Compound & System & Method & Remark & Reactive adsorption energy from the gas (negative if exothermic) [eV] \\
\hline
SOCl$_2$ on low-cristobalite SiO$_2$(101) with OSiMe3 and OH densities of 2.4 and 2.4 per nm², respectively & coverage 0.61 per nm², reacted: CH3SOCl2 (with CH3 from the surface, on Si) & rev-vdW-DF2//r2SCAN+rVV10 & not checked against measurements; one of several forms of this termination; other products may be lower & -0.68 \\
trimethyl(pyrrolidino)silane adsorbed on hydroxylated anatase TiO2(001), with 4.7 terminal OH per nm² & coverage 0.78 per nm², reacted: SiC7H18N (with H from the surface, unbound) & rev-vdW-DF2//r2SCAN+rVV10 & not checked against measurements; the real surface's reconstruction is left out; other products may be lower & -1.39 \\
SiMe3Cl adsorbed on bare bixbyite In2O3(111) & coverage 0.56 per nm², reacted: split into SiC3H9 (on O) and Cl (on In), 1 Si-Cl bond opened & HSE06-D3//r2SCAN+rVV10 & not checked against measurements; other products may be lower & -3.08 \\
F2 adsorbed on fluorinated monoclinic HfO2(-111), with 18.3 F per nm² & coverage 0.76 per nm², reacted: split into 2 × F (on Hf), 1 F-F bond opened & HSE06-D3//r2SCAN+rVV10 & not checked against measurements; the surface is metastable, as it has a lower form; other products may be lower & -3.10 \\
N$_2$O adsorbed on CH$_3$-terminated Si(111), with one CH$_3$ on each top Si atom & coverage 0.87 per nm², reacted: CH3N2O (with CH3 from the surface, on Si) & ωB97M-V//r2SCAN+rVV10 & not checked against measurements; other products may be lower & -0.59 \\
SiMe2Cl2 adsorbed on bare Ru(0001) & coverage 0.99 per nm², reacted: split into SiC2H6Cl (on Ru) and Cl (on Ru), 1 Si-Cl bond opened & rev-vdW-DF2 & the same calculation in r2SCAN+rVV10 missed its lab check; other products may be lower & -2.43 \\
CO/H/Si$_{0.5}$Ge$_{0.5}$(100)-(2×1) with 1 ML H, i.e. one H per surface dimer atom & coverage 0.82 per nm², reacted: its C on 1 Ge and 1 Si, inserted into a surface bond, and in the surface 1 Ge-Si bond opened & HSE06-D3//r2SCAN+rVV10 & not checked against measurements; one random arrangement of the alloy; other products may be lower & -0.16 \\
CH$_2$ precursor or reactant on a fluorinated α-Al$_2$O$_3$(0001) surface with 15.3 bridging fluorine atoms per nm² & coverage 0.73 per nm², reacted: CH2F (with F from the surface, on Al) & RPBE-D3//r2SCAN+rVV10 & not checked against measurements; other products may be lower & -0.69 \\
O$_3$ on Ge(100)(2×1) with a single OH and a single H on each dimer, the OH groups aligned on one side of the row & coverage 0.78 per nm², reacted: split into O (on Ge) and O2 (on Ge), 1 O-O bond opened & RPBE-D3//r2SCAN+rVV10 & not checked against measurements; other products may be lower & -4.75 \\
SiCl$_4$ adsorbed on bare 4H-SiC(11$\bar{2}$0) & coverage 0.93 per nm², reacted: split into SiCl3 (on C and Si) and Cl (on Si), 1 Si-Cl bond opened & HSE06-D3//r2SCAN+rVV10 & the same calculation in r2SCAN+rVV10 missed its lab check; other products may be lower & -3.63 \\
atomic N adsorbed on fluorinated rutile SnO2(110), with 4.7 terminal F and 4.7 bridging F per nm² & coverage 0.78 per nm², reacted: NF (with F from the surface, on Sn) & r2SCAN+rVV10 & not checked against measurements; depends on the slab's thickness; other products may be lower & -0.48 \\
SiF$_2$ adsorbed on the (0001) face of β-Si$_3$N$_4$ carrying 6.0 × 10¹⁴ cm⁻² NH$_2$ and 6.0 × 10¹⁴ cm⁻² NH & coverage 0.67 per nm², reacted: SiNH2F2 (with NH2 from the surface, on Si) & RPBE-D3//r2SCAN+rVV10 & not checked against measurements; other products may be lower & -1.64 \\